Calculated properties

compound  system  theory  remark  result
4H-silicon carbide  As-N pair (As_Si–N_C), 4H polytype, charge 0, on the Si site with 4 C at 1.88 to 1.89 Å and the C site with 4 Si at 1.88 to 1.90 Å  DFT (r2SCAN)  such values missed their lab check  carbon 1s initial-state core-level shift (CLS) in binding energy with respect to the pristine crystal, for the one atom with the lower value among 2 inequivalent types 2.7 Å from the center of the defect 0.27 eV; initial-state C 1s core-level binding energy shift relative to the pristine crystal, averaged over 2 atoms at 2.7 Å from the defect center (higher value of 2 inequivalent site types at that distance) 0.40 eV; initial-state C 1s core-level shift ΔEB with respect to the perfect crystal for the atom at 2.9 Å from the defect centre 0.24 eV; initial-state chemical shift of the C 1s binding energy with respect to the defect-free host, averaged over 2 atoms located 3.5 Å from the center of the defect -0.12 eV; initial-state chemical shift of the C 1s binding energy with respect to the defect-free host, averaged over 2 atoms located 3.7 Å from the center of the defect -0.24 eV
cubic diamond (carbon)  Ge-O pair (Ge_C–O_C), charge 0  DFT (r2SCAN)  such values missed their lab check  initial-state chemical shift of the C 1s binding energy with respect to the defect-free host, averaged over 2 atoms located 1.9 Å from the center of the defect 1.90 eV; initial-state C 1s core-level shift ΔEB with respect to the perfect crystal for the atom at 2.0 Å from the defect centre -2.12 eV; initial-state C 1s core-level shift ΔEB with respect to the perfect crystal for the atom at 2.1 Å from the defect centre -1.16 eV; initial-state chemical shift of the C 1s binding energy with respect to the defect-free host, averaged over 2 atoms located 2.4 Å from the center of the defect -1.04 eV; initial-state chemical shift of the C 1s binding energy with respect to the defect-free host, averaged over 2 atoms located 2.5 Å from the center of the defect 0.12 eV; initial-state chemical shift of the C 1s binding energy with respect to the defect-free host, averaged over 2 atoms located 2.6 Å from the center of the defect 0.56 eV